Simulation summary

Compound; Case; Method; Remark; Isotropic As-75 hyperfine coupling constant of the atom with the largest spin density, charge state +1 [MHz]
a regular As-As bond with added O near the interface of Al2O3 on As-terminated In0.5Ga0.5As(001); 1.2 Å into the In0.5Ga0.5As from interface 1, the upper As-terminated (001) face of In0.5Ga0.5As against Al2O3; DFT-HSE06; "one site in one model; this method missed its lab check"; 36.7